Computed values

Formula & Symmetry & Case & Method & Remark & Result \\
\hline
MgCdS$_2$ & Cm, #8 & - & DFT-r2SCAN & - & average distance d$_{avg}$ from S to the 4 nearest atoms 2.497 Å \\
YRhSb & F$\bar{4}$3m, #216 & (110) face, 11.4 Å thick film & DFT-r2SCAN & - & electron work function 3.60 eV \\
FeCo$_6$Pd & P3m1, #156 & (11$\bar{2}$0) face, 5.0 Å thick film & DFT-HSE06 & doubtful: the run may have ended in a false, metastable or unconverged electronic or spin state & electron work function 4.37 eV \\
Cd$_4$HgSe$_2$Te$_3$ & R3m, #160 & - & DFT-PBEsol & - & V/N 31.8 Å^3/atom \\
Ti$_3$CuZn$_2$ & P4/mmm, #123 & - & PET-OMat-S (machine-learned potential) & - & V/N 15.2 Å^3/atom \\
ZrTiNb$_2$N$_4$ & P3m1, #156 & (11$\bar{2}$0) face, 7.5 Å thick film & PET-OMat-S (machine-learned potential) & - & surface energy per unit area 2.20 J/m² \\
monoclinic lanthanum orthotantalate & - & (001) face, 11.5 Å thick film & DFT-HSE06 & - & IP 6.67 eV \\
In$_2$Bi$_2$Se$_5$ & P$\bar{3}$m1, #164 & neutral Se vacancy ($\mathrm{V_{Se}}$) (next to 6 In), 36-atom host supercell, chemical potentials taken from the elemental phases & HSE06+D3(BJ) & doubtful: it includes the strain energy of another functional's geometry & formation energy 1.61 eV \\
cesium hexachlororuthenate(IV) & Fm$\bar{3}$m & - & DFT-PBEsol & - & largest single-site spin moment (m$_{max}$) 1.305 μB \\
Pd$_5$Al$_3$ & Pbam, #55 & Pd-site Cd ($\mathrm{Cd_{Pd}}$) (next to 6 Al and 7 Pd), 1/20 substitution & SevenNet-0 (machine-learned potential) & - & energy of substitution 1.37 eV \\
PdTa$_2$Te$_6$ & C2/m, #12 & neutral Te vacancy ($\mathrm{V_{Te}}$) (site 1 of 3), 27-atom host supercell, chemical potentials taken from the elemental phases & optB88-vdW & doubtful: it includes the strain energy of another functional's geometry & formation energy 2.34 eV \\
HfAgGe2 & P4/nmm & (101) surface, 7.1 Å film & DFT-HSE06 & - & calculated bandgap energy 0.00 eV \\